Compound & Symmetry & System & Theory & Remark & Result \\
\hline
regular Si-O bond near the interface of HfO2/SiO2 on Si0.75Ge0.25(001) strained to Si & - & 1.7 Å into the amorphous SiO2 from interface 1, the upper (001) face of Si0.75Ge0.25 against SiO2, total charge 0, reaction: among the atoms of Si-O + H2, a step that breaks Hf-H and H-H and forms O-H and Si-H & HISS + transition-state theory with a kT/h prefactor & one path at one site in one model; a more direct path may be much lower; not checked against measurements & base-10 logarithm of the zero-point-corrected forward rate in s⁻¹ at 125 °C -26.5; base-10 logarithm of the zero-point-corrected forward rate in s⁻¹ at 400 °C -10.2; log10(k_rev/s⁻¹) with zero-point energy correction at 125 °C 1.0; log10(k_rev/s⁻¹) with zero-point energy correction at 400 °C 6.1 \\
gaseous GeMe3Et & - & name: ethyltrimethylgermane & G0W0@ωB97X-D3(BJ)//ωB97X-D3(BJ) & not checked against measurements & binding energy of occupied level 11 counted down from the HOMO, degenerate levels counted once 20.1 eV; binding energy of occupied level 12 counted down from the HOMO, degenerate levels counted once 21.9 eV; binding energy of occupied level 13 counted down from the HOMO, degenerate levels counted once 22.7 eV; binding energy of occupied level 14 counted down from the HOMO, degenerate levels counted once 24.0 eV \\
amorphous InGaZnO4 with a surface OH density of 6.9 nm⁻² & - & surface Ga atom (bonded to 3 O, and to N of the adsorbate; 1.2 Å below the adsorbate-free surface's top heavy atom) beside the adsorbed product of the step O-Ti(NMe2)3* + H2O → O-Ti(NMe2)2(OH)* + HNMe2 (earlier: Ti(NMe2)4 binds at O-H and loses NMe2 as HNMe2), surface concentration Γ = 0.86 nm⁻² & r2SCAN+rVV10 & one small patch, and a learned potential made the glass; the surface is metastable, as it has a lower form; the product may have lower forms & minimum bond distance r_min(Ga–O) 1.83 Å; largest bonded Ga–O distance 1.90 Å; interatomic distance of the Ga-N bond (substrate to adsorbate) 1.95 Å \\
a-InGaO (In:Ga = 3:1) & - & In atom (bonded to 6 O; 2.42 Å from the defect) at interstitial H (charge +1; as a hydroxyl; nearest metals In at 2.4 Å, In at 2.6 Å, Ga at 2.8 Å, In at 2.8 Å and In at 3.0 Å) & LAK on r2SCAN geometries & such values missed their lab check, which had only other elements; a learned potential made the glass; includes a lasting rearrangement of the glass & nuclear quadrupole interaction constant C_Q(¹¹⁵In) -165 MHz \\
Al2SiO5 (amorphous) & - & reaction Si-O + HCl → Si-Cl + H-O of one molecule with one Si-O bond, pristine network before the molecule arrives, at one representative 1.61 Å bond from the attacked Si in its SiO4 unit to the leaving O, which bridges 2 Si at 144° & r2SCAN+rVV10 & a learned potential made the glass & Bader charge on the attacked Si atom 3.25 e; Bader charge q(O) of the leaving atom -1.64 e \\
gaseous SnEtCl3 & - & name: trichloro(ethyl)tin & binary-encounter-Bethe (BEB) theory on G0W0 levels//ωB97X-D3(BJ) & not checked against measurements & electron-impact total ionization cross section (TICS) at 100 eV 18.6 Å²; electron-impact total ionization cross section (TICS) at 200 eV 14.2 Å²; electron-impact total ionization cross section (TICS) at 500 eV 8.09 Å²; electron-impact total ionization cross section (TICS) at 1000 eV 4.84 Å² \\
rutile GeO2 & P42/mnm & Ir on Ge's site & HSE06 & - & shortest Ir–O bond length, q = +1 1.92 Å; Ir dopant offset from the lattice site at q = +1 0.01 Å; shortest Ir–O bond length, q = 0 1.94 Å; Ir dopant offset from the lattice site at q = 0 0.01 Å; shortest Ir–O bond length, q = -1 2.00 Å; Ir dopant offset from the lattice site at q = -1 0.00 Å \\
a-Ga2O3 & - & O atom (bonded to 3 Ga; 2.59 Å from the defect) at interstitial H (charge -1; as a hydroxyl; nearest metals Ga at 2.4 Å, Ga at 2.6 Å, Ga at 2.8 Å, Ga at 2.8 Å and Ga at 2.9 Å) & HSE06 on r2SCAN geometries & such values missed their lab check; a learned potential made the glass; metals trap two of the electrons & nuclear quadrupole coupling constant C_Q of ¹⁷O 5.76 MHz \\
normal-density SiO2 continuous random network generated by bond switching & - & reaction Si-O + H2 → Si-H + H-O of one molecule with one Si-O bond, one bond selected for low ETS, r = 1.62 Å, CN(attacked Si) = 4 O, CN(leaving O) = 2 Si, θ(Si–O–Si) = 122° & rev-vdW-DF2 on r2SCAN+rVV10 geometries & the same calculation in r2SCAN+rVV10 missed its lab check on reaction energies; the glass is a bond-switching model; the attacked bond doesn't fully break & energy of reaction from the separated gas molecule and glass, negative when energetically favored 0.93 eV \\
pristine TiN(100) & - & ordered monolayer of the alcohol C4H10O (R-OH → RO* + ½ H2, R = butyl), 3.74 molecules per square nanometre, with 1 in the computational cell & BEEF-vdW on rev-vdW-DF2 geometries & not checked against measurements & average reaction energy per adsorbate (uncoated surface and gas as reference, negative = favourable) -1.32 eV; work function of the surface without the monolayer 3.15 eV \\
reactant complex of the gas-phase ligand exchange Ru(acac)2(CO)2 + AlCl3 → Ru(acac)Cl(CO)2 + Al(acac)Cl2 & - & singlet; acac: acetylacetonate & PW6B95-D3(BJ)//ωB97X-D3(BJ) & not checked against measurements & relative enthalpy ΔH at 298 K (isolated reactants taken as zero) -144.9 kJ mol⁻¹ \\
hafnium oxide (HfO2) & P42/nmc & vanadium atom occupying a Hf lattice site & HSE06 & not converged with the cell's size; less sure for a partly filled d or f shell; the host's gap may be too narrow; this method missed its lab check & (-2/-3) triple acceptor level above the valence band 5.63 eV; (-2/-3) triple acceptor level below the conduction band 0.71 eV \\
the N-terminated rock-salt TaN(111) / MnP-type NiSi(010) junction & - & listed from the bottom up, matched at 10:3 surface cells, strained by up to 1.7%, each crystal's close-packed rows turned from the last one's by 7° & PBEsol+SOC + Landauer transport & the same calculation in r2SCAN missed its lab check on sharp joins of pure metals; an idealized interface; a form of nearly equal energy has another resistance; a layer is distorted or partly rebuilt & specific resistance (resistance × area) 4.28 fΩ m²; R̄ for electrons incident from the upper NiSi 67.2 %; conductance per area from the Landauer formula 0.1819 ×10¹⁵ S/m² \\
a-InGaO (In:Ga = 1:5) & - & O atom (bonded to 1 In and 3 Ga; 3.63 Å from the defect) at interstitial H (charge -1; as a hydroxyl; nearest metals Ga at 2.3 Å, Ga at 2.6 Å, In at 2.7 Å, Ga at 2.8 Å and Ga at 3.1 Å) & HSE06 on r2SCAN geometries & such values missed their lab check; a learned potential made the glass; metals trap two of the electrons, and in HSE06 such forms are almost never as stable as charge +1 & nuclear quadrupole coupling constant C_Q of ¹⁷O 3.25 MHz \\
gas-phase abstraction Ru(Me-amd)2(CO)2 + CH3 → Ru(CH3NC(CH2)NCH3)(Me-amd)(CO)2 + CH4 & - & Me-amd: N,N'-dimethylacetamidinate & ωB97M-V//ωB97X-D3(BJ) & this method missed its lab check on activation energies & activation enthalpy at 298 K relative to the separated reactants on the doublet surface 42.5 kJ mol⁻¹ \\
Al-terminated NiAl(100) with subsurface interstitial O & - & oxygen overlayer of 10.6 atoms/nm² (7 per cell), most loosely bound atom at its most stable interstitial site within a depth of 2.15 Å, others left adsorbed & BEEF-vdW on rescaled rev-vdW-DF2 geometries & the same calculation in rev-vdW-DF2 missed its lab check on pure metals; the layer reconstructs the surface, and other reconstructions may be lower; a whole plane shifted sideways, so it may depend on the slab's size; metastable, as a structure with a displaced host atom lies lower; reference state: metastable, as a structure with a displaced host atom lies lower & E − E(O on surface) 1.59 eV \\